Computed values

[DFT (r2SCAN)] antiperovskite Sc3InN, evaluated at temperature T = 300 K (remark: metallic, and in good metals electrons carry most of the heat; the lattice part leaves out scattering by electrons, so may be too high): electronic thermal conductivity from the Wiedemann–Franz law at 300 K = 34 W/(m K), phonon thermal conductivity (κph) = 16 W/(m K), kL (no isotope scattering) = 16 W/(m K), phonon thermal conductivity κph in grains of size 100 nm = 10 W/(m K), thermal diffusivity α (lattice only) = 8.0 mm²/s, volumetric heat capacity at constant volume = 2.05 MJ/(m³ K), heat-capacity-weighted anharmonic phonon linewidth as a percentage of frequency = 0.51
[DFT (r2SCAN)] Ti2AlN [P63/mmc], at 300 K (remark: metallic, and in good metals electrons carry most of the heat; the lattice part leaves out scattering by electrons, so may be too high): electronic thermal conductivity from the Wiedemann–Franz law at 300 K = 41 W/(m K), phonon thermal conductivity (κph) = 39 W/(m K), kL (no isotope scattering) = 42 W/(m K), phonon thermal conductivity κph in grains of size 100 nm = 24 W/(m K), thermal diffusivity α (lattice only) = 16 mm²/s, volumetric heat capacity at constant volume = 2.50 MJ/(m³ K), heat-capacity-weighted anharmonic phonon linewidth as a percentage of frequency = 0.37 [lab value: thermal conductivity = 34 W/(m K) (211 MAX phase, 298 K, sample b)]
[DFT (r2SCAN)] Pd-Sn compound PdSn4 [Ccce], evaluated at temperature T = 300 K (remark: metallic, and in good metals electrons carry most of the heat; the lattice part leaves out scattering by electrons, so may be too high): electronic thermal conductivity at 300 K from the Wiedemann–Franz law (PBEsol) = 32 W/(m K), phonon thermal conductivity (κph) = 1.6 W/(m K), kL (no isotope scattering) = 1.6 W/(m K), phonon thermal conductivity κph in grains of size 100 nm = 1.1 W/(m K), thermal diffusivity α (lattice only) = 0.93 mm²/s, volumetric heat capacity at constant volume = 1.68 MJ/(m³ K), heat-capacity-weighted anharmonic phonon linewidth as a percentage of frequency = 3.2
[DFT (r2SCAN)] Ti3AlC2 (titanium aluminum carbide) [P6_3/mmc], evaluated at temperature T = 300 K (remark: metallic, and in good metals electrons carry most of the heat; the lattice part leaves out scattering by electrons, so may be too high): electronic thermal conductivity from the Wiedemann–Franz law at 300 K = 43 W/(m K), lattice thermal conductivity along the a axis = 42 W/(m K), lattice thermal conductivity κl in the b direction = 42 W/(m K), κ_lat (c axis) = 18 W/(m K) [lab value: thermal conductivity = 40 W/(m K) (hexagonal MAX phase, ceramic, 298 K), thermal conductivity = 14.6 W/(m K) (ceramic, along c)]
[DFT (r2SCAN)] β1-Ni3Si, evaluated at temperature T = 300 K (remark: metallic, and in good metals electrons carry most of the heat; the lattice part leaves out scattering by electrons, so may be too high): electronic thermal conductivity from the Wiedemann–Franz law at 300 K = 20 W/(m K), phonon thermal conductivity (κph) = 12 W/(m K), kL (no isotope scattering) = 12 W/(m K), phonon thermal conductivity κph in grains of size 100 nm = 8.4 W/(m K), thermal diffusivity α (lattice only) = 3.2 mm²/s, volumetric heat capacity at constant volume = 3.57 MJ/(m³ K), heat-capacity-weighted anharmonic phonon linewidth as a percentage of frequency = 2.0 [lab value: thermal conductivity = 18.2 W/(m K) (293 K)]
[DFT (r2SCAN)] antiperovskite Co4N, evaluated at temperature T = 300 K (remark: metallic, and in good metals electrons carry most of the heat; the lattice part leaves out scattering by electrons, so may be too high): electronic thermal conductivity at 300 K from the Wiedemann–Franz law (PBEsol) = 16 W/(m K), phonon thermal conductivity (κph) = 9.4 W/(m K), kL (no isotope scattering) = 9.4 W/(m K), phonon thermal conductivity κph in grains of size 100 nm = 8.0 W/(m K), thermal diffusivity α (lattice only) = 2.7 mm²/s, volumetric heat capacity at constant volume = 3.44 MJ/(m³ K), heat-capacity-weighted anharmonic phonon linewidth as a percentage of frequency = 1.3
[DFT (r2SCAN)] Mo, evaluated at temperature T = 300 K (remark: metallic, and in good metals electrons carry most of the heat; the lattice part leaves out scattering by electrons, so may be too high): electronic thermal conductivity from the Wiedemann–Franz law at 300 K = 130 W/(m K), phonon thermal conductivity (κph) = 91 W/(m K), kL (no isotope scattering) = 320 W/(m K), phonon thermal conductivity κph in grains of size 100 nm = 45 W/(m K), thermal diffusivity α (lattice only) = 37 mm²/s, volumetric heat capacity at constant volume = 2.46 MJ/(m³ K), heat-capacity-weighted anharmonic phonon linewidth as a percentage of frequency = 0.079 [lab value: thermal conductivity = 1.4 W/(cm K) (bcc, 298 K)]
[DFT (r2SCAN)] Zr3O (zirconium oxide) [P6_322], evaluated at temperature T = 300 K (remark: metallic, and in good metals electrons carry most of the heat; the lattice part leaves out scattering by electrons, so may be too high): electronic thermal conductivity from the Wiedemann–Franz law at 300 K = 6.6 W/(m K), κL along a in a single 100 nm grain = 6.5 W/(m K), lattice thermal conductivity κL of an individual 100 nm crystallite along the b axis = 6.5 W/(m K), lattice contribution to the thermal conductivity along c within one grain of size 100 nm = 10 W/(m K)
[DFT (r2SCAN)] NiAs-type IrSn [P6_3/mmc], evaluated at temperature T = 300 K (remark: metallic, and in good metals electrons carry most of the heat; the lattice part leaves out scattering by electrons, so may be too high): electronic thermal conductivity from the Wiedemann–Franz law at 300 K = 75 W/(m K), lattice thermal conductivity along the a axis = 5.2 W/(m K), lattice thermal conductivity κl in the b direction = 5.2 W/(m K), κ_lat (c axis) = 10 W/(m K)
[DFT (r2SCAN)] A15 Nb3Si [Pm-3n], at 300 K (remark: metallic, and in good metals electrons carry most of the heat; the lattice part leaves out scattering by electrons, so may be too high): electronic thermal conductivity from the Wiedemann–Franz law at 300 K = 6.5 W/(m K), phonon thermal conductivity (κph) = 14 W/(m K), kL (no isotope scattering) = 14 W/(m K), phonon thermal conductivity κph in grains of size 100 nm = 7.4 W/(m K), thermal diffusivity α (lattice only) = 5.9 mm²/s, volumetric heat capacity at constant volume = 2.33 MJ/(m³ K), heat-capacity-weighted anharmonic phonon linewidth as a percentage of frequency = 2.1
[DFT (r2SCAN)] rutile IrO2, evaluated at temperature T = 300 K (remark: metallic, and in good metals electrons carry most of the heat; the lattice part leaves out scattering by electrons, so may be too high): electronic thermal conductivity from the Wiedemann–Franz law at 300 K = 85 W/(m K), lattice thermal conductivity along the a axis = 120 W/(m K), lattice thermal conductivity κl in the b direction = 120 W/(m K), κ_lat (c axis) = 280 W/(m K)
[DFT (r2SCAN)] Nb-Pt compound NbPt2 [Immm], evaluated at temperature T = 300 K (remark: metallic, and in good metals electrons carry most of the heat; the lattice part leaves out scattering by electrons, so may be too high): electronic thermal conductivity from the Wiedemann–Franz law at 300 K = 59 W/(m K), phonon thermal conductivity (κph) = 9.3 W/(m K), kL (no isotope scattering) = 9.3 W/(m K), phonon thermal conductivity κph in grains of size 100 nm = 6.9 W/(m K), thermal diffusivity α (lattice only) = 3.7 mm²/s, volumetric heat capacity at constant volume = 2.52 MJ/(m³ K), heat-capacity-weighted anharmonic phonon linewidth as a percentage of frequency = 0.86
[DFT (r2SCAN)] orthorhombic PdGe, evaluated at temperature T = 300 K (remark: metallic, and in good metals electrons carry most of the heat; the lattice part leaves out scattering by electrons, so may be too high): electronic thermal conductivity from the Wiedemann–Franz law at 300 K = 48 W/(m K), lattice thermal conductivity along the a axis = 3.9 W/(m K), lattice thermal conductivity κl in the b direction = 3.7 W/(m K), κ_lat (c axis) = 3.9 W/(m K)
[DFT (r2SCAN)] ε-Co [P4_132], evaluated at temperature T = 300 K (remark: metallic, and in good metals electrons carry most of the heat; the lattice part leaves out scattering by electrons, so may be too high): electronic thermal conductivity at 300 K from the Wiedemann–Franz law (PBEsol) = 160 W/(m K), phonon thermal conductivity (κph) = 1.2 W/(m K), kL (no isotope scattering) = 1.2 W/(m K), phonon thermal conductivity κph in grains of size 100 nm = 1.2 W/(m K), thermal diffusivity α (lattice only) = 0.35 mm²/s, volumetric heat capacity at constant volume = 3.51 MJ/(m³ K), heat-capacity-weighted anharmonic phonon linewidth as a percentage of frequency = 7.1 [lab value: Co (hexagonal, P63/mmc): thermal conductivity = 100 W/(m K) (298 K)]
[DFT (r2SCAN)] Fe-Sn compound FeSn2 [I4/mcm], evaluated at temperature T = 300 K (remark: metallic, and in good metals electrons carry most of the heat; the lattice part leaves out scattering by electrons, so may be too high): electronic thermal conductivity at 300 K from the Wiedemann–Franz law (PBEsol) = 21 W/(m K), lattice thermal conductivity along the a axis = 4.7 W/(m K), lattice thermal conductivity κl in the b direction = 4.7 W/(m K), κ_lat (c axis) = 6.2 W/(m K)
[DFT (r2SCAN)] L12 CrPt3, evaluated at temperature T = 300 K (remark: metallic, and in good metals electrons carry most of the heat; the lattice part leaves out scattering by electrons, so may be too high): electronic thermal conductivity at 300 K from the Wiedemann–Franz law (PBEsol) = 25 W/(m K), phonon thermal conductivity (κph) = 5.9 W/(m K), kL (no isotope scattering) = 5.9 W/(m K), phonon thermal conductivity κph in grains of size 100 nm = 4.2 W/(m K), thermal diffusivity α (lattice only) = 2.2 mm²/s, volumetric heat capacity at constant volume = 2.68 MJ/(m³ K), heat-capacity-weighted anharmonic phonon linewidth as a percentage of frequency = 1.3
[DFT (r2SCAN)] MoPt2-type WPt2, evaluated at temperature T = 300 K (remark: metallic, and in good metals electrons carry most of the heat; the lattice part leaves out scattering by electrons, so may be too high): electronic thermal conductivity from the Wiedemann–Franz law at 300 K = 45 W/(m K), phonon thermal conductivity (κph) = 14 W/(m K), kL (no isotope scattering) = 15 W/(m K), phonon thermal conductivity κph in grains of size 100 nm = 11 W/(m K), thermal diffusivity α (lattice only) = 5.5 mm²/s, volumetric heat capacity at constant volume = 2.63 MJ/(m³ K), heat-capacity-weighted anharmonic phonon linewidth as a percentage of frequency = 0.55
[DFT (r2SCAN)] MoB [I41/amd], at 300 K (remark: metallic, and in good metals electrons carry most of the heat; the lattice part leaves out scattering by electrons, so may be too high): electronic thermal conductivity from the Wiedemann–Franz law at 300 K = 55 W/(m K), phonon thermal conductivity (κph) = 42 W/(m K), kL (no isotope scattering) = 75 W/(m K), phonon thermal conductivity κph in grains of size 100 nm = 20 W/(m K), thermal diffusivity α (lattice only) = 14 mm²/s, volumetric heat capacity at constant volume = 2.96 MJ/(m³ K), heat-capacity-weighted anharmonic phonon linewidth as a percentage of frequency = 0.26
[DFT (r2SCAN)] NbNi3 [Pmmn], at 300 K (remark: metallic, and in good metals electrons carry most of the heat; the lattice part leaves out scattering by electrons, so may be too high): electronic thermal conductivity from the Wiedemann–Franz law at 300 K = 30 W/(m K), phonon thermal conductivity (κph) = 14 W/(m K), kL (no isotope scattering) = 16 W/(m K), phonon thermal conductivity κph in grains of size 100 nm = 11 W/(m K), thermal diffusivity α (lattice only) = 4.5 mm²/s, volumetric heat capacity at constant volume = 3.19 MJ/(m³ K), heat-capacity-weighted anharmonic phonon linewidth as a percentage of frequency = 0.60
[DFT (r2SCAN)] Mo2GaC MAX phase [P6_3/mmc], evaluated at temperature T = 300 K (remark: metallic, and in good metals electrons carry most of the heat; the lattice part leaves out scattering by electrons, so may be too high): electronic thermal conductivity from the Wiedemann–Franz law at 300 K = 23 W/(m K), lattice thermal conductivity along the a axis = 8.7 W/(m K), lattice thermal conductivity κl in the b direction = 8.7 W/(m K), κ_lat (c axis) = 8.5 W/(m K)
[DFT (r2SCAN)] Zr5Ge3 (zirconium germanide) [P6_3/mcm], evaluated at temperature T = 300 K (remark: metallic, and in good metals electrons carry most of the heat; the lattice part leaves out scattering by electrons, so may be too high): electronic thermal conductivity from the Wiedemann–Franz law at 300 K = 17 W/(m K), lattice thermal conductivity along the a axis = 10 W/(m K), lattice thermal conductivity κl in the b direction = 10 W/(m K), κ_lat (c axis) = 15 W/(m K)
[DFT (r2SCAN)] Nb-Au compound NbAu2 [P6/mmm], evaluated at temperature T = 300 K (remark: These force constants put the top of the spectrum at 198 cm⁻¹, where frozen waves give 189, so the fit is doubtful; metallic, and in good metals electrons carry most of the heat; the lattice part leaves out scattering by electrons, so may be too high): PBEsol+SOC carrier thermal conductivity LσT at 300 K = 53 W/(m K), phonon thermal conductivity (κph) = 12 W/(m K), kL (no isotope scattering) = 12 W/(m K), phonon thermal conductivity κph in grains of size 100 nm = 9.0 W/(m K), thermal diffusivity α (lattice only) = 5.0 mm²/s, volumetric heat capacity at constant volume = 2.32 MJ/(m³ K), heat-capacity-weighted anharmonic phonon linewidth as a percentage of frequency = 1.2
[DFT (r2SCAN)] W-Al compound WAl5 [P6_322], evaluated at temperature T = 300 K (remark: metallic, and in good metals electrons carry most of the heat; the lattice part leaves out scattering by electrons, so may be too high): electronic thermal conductivity from the Wiedemann–Franz law at 300 K = 68 W/(m K), phonon thermal conductivity (κph) = 9.8 W/(m K), kL (no isotope scattering) = 9.8 W/(m K), phonon thermal conductivity κph in grains of size 100 nm = 6.3 W/(m K), thermal diffusivity α (lattice only) = 4.1 mm²/s, volumetric heat capacity at constant volume = 2.39 MJ/(m³ K), heat-capacity-weighted anharmonic phonon linewidth as a percentage of frequency = 0.90
[DFT (r2SCAN)] Ta2AlC MAX phase [P63/mmc], at 300 K (remark: metallic, and in good metals electrons carry most of the heat; the lattice part leaves out scattering by electrons, so may be too high): electronic thermal conductivity from the Wiedemann–Franz law at 300 K = 55 W/(m K), lattice thermal conductivity along the a axis = 49 W/(m K), lattice thermal conductivity κl in the b direction = 49 W/(m K), κ_lat (c axis) = 22 W/(m K) [lab value: thermal conductivity = 28.4 W/(m K) (298 K)]
[DFT (r2SCAN)] L10 FePd, evaluated at temperature T = 300 K (remark: metallic, and in good metals electrons carry most of the heat; the lattice part leaves out scattering by electrons, so may be too high): electronic thermal conductivity at 300 K from the Wiedemann–Franz law (PBEsol) = 320 W/(m K), phonon thermal conductivity (κph) = 8.4 W/(m K), kL (no isotope scattering) = 8.5 W/(m K), phonon thermal conductivity κph in grains of size 100 nm = 6.6 W/(m K), thermal diffusivity α (lattice only) = 2.9 mm²/s, volumetric heat capacity at constant volume = 2.86 MJ/(m³ K), heat-capacity-weighted anharmonic phonon linewidth as a percentage of frequency = 2.2
[DFT (r2SCAN)] ω-WB2, evaluated at temperature T = 300 K (remark: metallic, and in good metals electrons carry most of the heat; the lattice part leaves out scattering by electrons, so may be too high): electronic thermal conductivity from the Wiedemann–Franz law at 300 K = 64 W/(m K), phonon thermal conductivity (κph) = 71 W/(m K), kL (no isotope scattering) = 84 W/(m K), phonon thermal conductivity κph in grains of size 100 nm = 24 W/(m K), thermal diffusivity α (lattice only) = 24 mm²/s, volumetric heat capacity at constant volume = 2.92 MJ/(m³ K), heat-capacity-weighted anharmonic phonon linewidth as a percentage of frequency = 0.28
[DFT (r2SCAN)] FeB-type HfSi, evaluated at temperature T = 300 K (remark: metallic, and in good metals electrons carry most of the heat; the lattice part leaves out scattering by electrons, so may be too high): electronic thermal conductivity from the Wiedemann–Franz law at 300 K = 41 W/(m K), lattice thermal conductivity along the a axis = 36 W/(m K), lattice thermal conductivity κl in the b direction = 46 W/(m K), κ_lat (c axis) = 37 W/(m K)
[DFT (r2SCAN)] Zr2S [Pnnm], at 300 K (remark: metallic, and in good metals electrons carry most of the heat; the lattice part leaves out scattering by electrons, so may be too high): electronic thermal conductivity at 300 K from the Wiedemann–Franz law (PBEsol) = 6.1 W/(m K), κL along a in a single 100 nm grain = 3.1 W/(m K), lattice thermal conductivity κL of an individual 100 nm crystallite along the b axis = 2.8 W/(m K), lattice contribution to the thermal conductivity along c within one grain of size 100 nm = 7.6 W/(m K)
[DFT (r2SCAN)] eta-TiNi3 [P63/mmc], at 300 K (remark: metallic, and in good metals electrons carry most of the heat; the lattice part leaves out scattering by electrons, so may be too high): electronic thermal conductivity from the Wiedemann–Franz law at 300 K = 31 W/(m K), lattice thermal conductivity along the a axis = 17 W/(m K), lattice thermal conductivity κl in the b direction = 17 W/(m K), κ_lat (c axis) = 16 W/(m K)
[DFT (r2SCAN)] L12 Fe3Ga [Pm-3m], evaluated at temperature T = 300 K (remark: metallic, and in good metals electrons carry most of the heat; the lattice part leaves out scattering by electrons, so may be too high): electronic thermal conductivity at 300 K from the Wiedemann–Franz law (PBEsol) = 33 W/(m K), phonon thermal conductivity (κph) = 20 W/(m K), kL (no isotope scattering) = 21 W/(m K), phonon thermal conductivity κph in grains of size 100 nm = 17 W/(m K), thermal diffusivity α (lattice only) = 6.4 mm²/s, volumetric heat capacity at constant volume = 3.15 MJ/(m³ K), heat-capacity-weighted anharmonic phonon linewidth as a percentage of frequency = 0.87
[DFT (r2SCAN)] Ni-Al compound Ni5Al3 [Cmmm], evaluated at temperature T = 300 K (remark: metallic, and in good metals electrons carry most of the heat; the lattice part leaves out scattering by electrons, so may be too high): electronic thermal conductivity from the Wiedemann–Franz law at 300 K = 59 W/(m K), lattice thermal conductivity along the a axis = 13 W/(m K), lattice thermal conductivity κl in the b direction = 13 W/(m K), κ_lat (c axis) = 11 W/(m K)
[DFT (r2SCAN)] C49 HfSi2, evaluated at temperature T = 300 K (remark: metallic, and in good metals electrons carry most of the heat; the lattice part leaves out scattering by electrons, so may be too high): electronic thermal conductivity from the Wiedemann–Franz law at 300 K = 44 W/(m K), lattice thermal conductivity along the a axis = 23 W/(m K), lattice thermal conductivity κl in the b direction = 12 W/(m K), κ_lat (c axis) = 28 W/(m K) [lab value: thermal conductivity = 18 W/(m K) (298 K)]